Calculated properties

Compound; Symmetry; System; Functional; Remark; Result
MgCdZnSe3; P3m1; In substituting for Zn (site 2 of 2), 1 in 6; MS0; doubtful: the moment doesn't fit the electron count, so bands are partly filled on this k-mesh; "total magnetic moment per cell 0.778 μB; max. atomic spin moment ms 0.211 μB"
ZrSSe; P2/m; sheet, 3 layers; rVV10; -; CBM depth below vacuum 5.49 eV
FeLaSrBaO6; F-43m, No. 216; -; HSE06; not the ground state; E_f -2.39 eV per atom
InVTiC(11-20) surface; P63mc, No. 186; 6.1 Å thin film; r²SCAN+rVV10; -; work function 3.75 eV
Ti6Ga2As; P-62m; (10-10) surface, 6.0 Å film; PBEsol; -; D(E) averaged from about 0.2 eV below to about 0.2 eV above EF 1.720 states/eV per atom
SnCdPb2Se4; R3m, No. 160; -; HSE06; -; atomic volume 27.2 Å3/atom
CdMgGe; F-43m, No. 216; -; rMGGAC; -; calculated bandgap 0.37 eV
Mo6Ta2Ti; P-31m, No. 162; silver substitutional on molybdenum (Ag(Mo)), 1/18 substitution; r2SCAN; -; D(E) averaged from about 0.4 eV below to about 0.4 eV above EF 0.718 states/eV per atom
Ca2AlGaO5; P1; -; N12; doubtful: it includes the strain energy of another functional's geometry; E_f -2.70 eV per atom
ScGa; Cmcm; -; HSE06; -; "D(E) averaged from about 0.2 eV below to about 0.2 eV above EF 0.631 states/eV per atom; mean Fermi velocity ⟨vF⟩ 3.792 10⁵ m/s"
Ge5Si; R32, No. 155; -; HISS+SOC; -; "calculated largest eigenvalue gap in the neighborhood of the Fermi level 0.865 eV; calculated HOMO-LUMO gap 0.865 eV"
CuCsS; Cmcm, No. 63; neutral missing cesium atom (v(Cs)), 36 atoms/cell; HSE06; -; "total magnetic moment per cell 1 μB; max. atomic spin moment ms 0.073 μB"
Ga6Te3SeS2; Cm; sheet, 1 layer; rVV10; doubtful; IP 5.41 eV
Be6Nb8V; Pm; far pair; r2SCAN; -; minimum V–V separation 5.550 Å
chalcopyrite CdSnP2; I-42d; Rh substituting for Cd, 1 in 8; SOGGA; doubtful: it includes the strain energy of another functional's geometry; ΔE_sub 0.20 eV
NiPt6Co2(010) surface; Fmmm, No. 69; 16.8 Å thin film; MACE-MPA-0 (machine-learned potential); -; surface energy σ 1.68 J/m2
Ni2Co3Ru2; R3m, No. 160; -; PET-OMat-S (machine-learned potential); without LO-TO splitting; highest optical phonon frequency at Γ 264 1/cm
AgTi2(100) surface; I4/mmm, No. 139; 4.4 Å thin film; HSEsol; -; work function 3.74 eV
CuNiSrSi; R3m, No. 160; -; LDA; doubtful: it includes the strain energy of another functional's geometry; E_f -0.43 eV per atom
Ru2NiCu5; P3m1; (11-20) surface, 6.4 Å film; HSE06; -; D(E) averaged from about 0.2 eV below to about 0.2 eV above EF 0.434 states/eV per atom
Al8W3(100) surface; C2/m, No. 12; 8.9 Å thin film; r2SCAN; -; "average nearest-neighbour interatomic distance 2.637 Å; geometric slab thickness excluding atomic radii 8.464 Å; shortest interatomic distance 2.600 Å"
HfZrN2; P63/mmc; -; GAM; -; D(E) averaged from about 0.2 eV below to about 0.2 eV above EF 0.087 states/eV per atom
Al3PdRh2Zr3; P31m, No. 157; cobalt substitutional on rhodium (Co(Rh)), 1/6 substitution; PBEsol+DMFT; -; "largest persistent d-electron local moment in the paramagnet 0.184 μB; max. instantaneous d moment 1.461 μB"
Bi2SnMg(110) surface; I-42d, No. 122; 11.9 Å thin film; HSE06; -; CBM depth below vacuum 4.12 eV